Calculated properties

PBEsol gives the band of the Al-O stretch of O bonded to three Al and Hf (mixed with the antisymmetric Al-O stretch of O bonded to three Al and Hf; Hf-O stretch of O bonded to three Al and Hf; one mode per cell) at the reacting site after the step HfCl4 → HfCl3* + Cl* on pristine α-Al2O3(0001) (1.4 nm² cell) (remark: not checked against measurements; other bonds also changed, which the equation doesn't show; the product may have lower forms) an infrared intensity (per cell, field normal to the surface) of 65 km/mol. r2SCAN+rVV10 on rev-vdW-DF2 geometries gives an ordered monolayer of the amine C18H39N (R-NH2 → RNH2*, R = octadecyl) on unmodified AlN (10-10) surface (remark: not checked against measurements; a small difference, which magnifies errors; at one density or more, protons moved, so the layer isn't quite the equation's product) a reaction energy per added molecule (on going from 2.59 to 3.24 per nm², negative if favourable) of -3.9 eV and a reaction energy per added molecule (on going from 3.24 to 4.32 per nm², negative if favourable) of -4.1 eV. r2SCAN+rVV10 predicts that HCOOH adsorbed on freestanding monolayer h-BN (coverage 0.74 per nm², intact) (remark: not checked against measurements) has an adsorption energy (negative if bound) of -0.28 eV. rev-vdW-DF2 predicts that the elementary step CH3OH* ⟶ CH3O* + H* on a Ru(0001) surface precovered with 2,4-dimethylpentadienyl (C7H11) at 1.3 nm⁻² (1.59 nm² cell, dmpd: 2,4-dimethylpentadienyl) (remark: this method missed its lab check on clean surfaces' barriers; any barrier to entering the layer is left out) has an energy of the transition state relative to the gas-phase reactant of -0.10 eV.